ordered In0.5Al0.5P in P-4m2, Si_P defect | r²SCAN | QTAIM charge of the Si atom with the defect in the +1 charge state -1.13 e | QTAIM charge of the Si atom with the defect in the 0 charge state -1.27 e | QTAIM charge of the Si atom with the defect in the -1 charge state -1.39 e
β-Si3N4(0001) slab whose surface carries 6.0 F atoms and 6.0 NH species per nm², top Si atom (originally bonded to 3 N and 1 F) carrying 1 tfac (the surface has 1 F fewer; tfac = trifluoroacetylacetonate), 1.50 nm² slab cell | r²SCAN+rVV10 | Bader charge q of the silicon atom 3.25 e | total Bader charge of the ligands -0.85 e | outward relaxation of the Si atom 0.00 Å | d_min(Si–surface) 1.69 Å | number of remaining Si–surface bonds 3
ordered Sc0.125Al0.875N in Cm, Si_i defect, ordered phase of the alloy | r²SCAN (remark: this charge state isn't settled) | QTAIM charge of the Si atom with the defect in the 0 charge state -0.06 e
ordered Ga0.75Al0.25P in P-43m, Si_i defect, ordered phase of the alloy | r²SCAN (remark: the guest may have taken a host atom's site) | QTAIM charge of the Si atom with the defect in the +4 charge state 2.01 e | QTAIM charge of the Si atom with the defect in the 0 charge state -0.28 e | QTAIM charge of the Si atom with the defect in the -2 charge state -0.71 e